Computed values

Compound; Symmetry; Case; Functional; Result
In3AsTe2; P-3m1; -; r2SCAN+rVV10; bulk modulus B 58 GPa
Ag3Sn3Ge2P6; I-43m; -; r2SCAN+rVV10; "G 31 GPa; Young's modulus 80 GPa"
Bi2O2Te; I4/mmm; -; r2SCAN+rVV10; volume per atom 20.0 Å³/atom
strontium palladium germanide SrPd2Ge; R-3m; (10-14) surface; r²SCAN; workfunction 3.63 eV
CdBe5Se6; P21; (40-1) surface; r²SCAN; surface formation energy 0.38 J/m²
Ta2Ni4Ir intermetallic; C2/m; -; r²SCAN; bulk modulus B 251 GPa
NaLaFe6Pt2Sb24; R-3; temperature: 300; Boltzmann equation in r2SCAN; "average κL at 300 K (BTE, r2SCAN) 3.13 W/m·K; 300 K lattice thermal conductivity (LTC) in the lowest-κ direction from r2SCAN Boltzmann transport calculations 3.12 W/m·K; ratio of maximum to minimum directional lattice thermal conductivity at 300 K from the Boltzmann transport equation with the r2SCAN functional 1.01; mean relative spectral width of the phonon modes at 300 K from Boltzmann transport theory at the r²SCAN level 0.80 %; off-diagonal share of the lattice thermal conductivity at 300 K from r2SCAN Boltzmann transport 7.00 %"
Y3PN4; R3m; -; HSE06 with spin-orbit coupling where it matters, at 300 K; m*_DOS,h (HSE06) 6.08 m_e